crystal & symmetry & case & theory & ΔH$_{f}$ [eV per atom] \\
\hline
sodium calcium manganese antimonide NaCa$_{8}$Mn$_{15}$Sb$_{16}$ & Cm & - & r2SCAN+rVV10 & -0.62 \\
α-AlBaCaF$_{7}$ & - & - & r²SCAN & -4.13 \\
titanium indium oxide Ti$_{5}$In$_{2}$O$_{2}$ & Imma & - & GGA-PBEsol & -1.28 \\
gadolinium tin oxide Gd$_{3}$SnO & Pnma & - & r²SCAN & -1.60 \\
Bi2Te2O7 & C2/m & - & r²SCAN & -1.18 \\
Lu2Ni2GaGe3 & Immm & - & r²SCAN & -0.69 \\
Al$_{42}$C$_{18}$N$_{18}$S & P31m & nonmagnetic calculation & r²SCAN & -0.66 \\
strontium nickel niobium oxide Sr$_{2}$NiNbO$_{6}$ & I4/m & - & r²SCAN & -2.69 \\
thallium silver vanadium oxide TlAgV$_{2}$O$_{6}$ & C2/c & - & HSE & -1.88 \\
AsAuO$_{4}$ & C2/c & - & r²SCAN & -0.79 \\
intermetallic HoCoNi & Imma & - & r²SCAN & -0.28 \\
Rb4B9S9 & P-1 & - & r²SCAN & -0.88 \\
intermetallic Sc$_{2}$Mg$_{3}$Tl$_{3}$ & P4/mmm & - & r²SCAN & -0.16 \\
yttrium magnesium vanadium oxide YMg$_{3}$V$_{4}$O$_{12}$ & P1 & - & r²SCAN & -2.88 \\
Cu$_{3}$MnNi$_{4}$O$_{48}$V$_{16}$ & C2 & - & HSE & -2.16 \\
AgBe4Cd3P16Sn8 & #82 & - & r²SCAN & -0.17 \\
Mo$_{2}$SeTe$_{3}$ & P2$_{1}$/m & - & r2SCAN+rVV10 & -0.40 \\
intermetallic Nb$_{2}$Au$_{3}$ & I4/mmm & - & r2SCAN+rVV10 & -0.15 \\
intermetallic Ca$_{2}$Pd$_{3}$ & Immm & - & r²SCAN & -0.69 \\
lithium palladium silicide Li$_{2}$Pd$_{5}$Si & Pbam & - & r²SCAN & -0.58 \\
GeHg$_{2}$S$_{4}$ & I-42m & - & HSE & -0.32 \\
Cd4SeS3 & Pmn21 & - & HSE06+D3 & -0.73 \\
Pd6PtZn2 & P42/mnm & - & r²SCAN & -0.32 \\
A15 SnZr$_{3}$ & Pm-3n & - & r²SCAN & -0.40 \\